Calculations on the Pb_{Sb} defect in Na2ScSbTe4 [P2/m] (1 in 4) with PET-OMat-S (machine-learned potential) yield an energy of substitution of -0.35 eV.
With PET-OMat-S (machine-learned potential), we obtain for the Pb_{Tl} defect (6-fold site) in Cs2Tl3Br5 [C2/m] (1 in 9) (remark: doubtful: it relaxed to a cell whose proportions differ from the given one's by over 8%) an energy of substitution of 0.88 eV.
Calculations on the Bi_{Te} defect in Ga4TeSe3 [Pmn2_1] (1 in 4) with r2SCAN+D3(BJ) (remark: doubtful) yield an energy of substitution of 1.55 eV.
Calculations on the Zn_{Ga} defect in Ba3Ga2Ge2 [Immm] (1 in 10) with MACE-MPA-0 (machine-learned potential) yield an energy of substitution of 0.33 eV.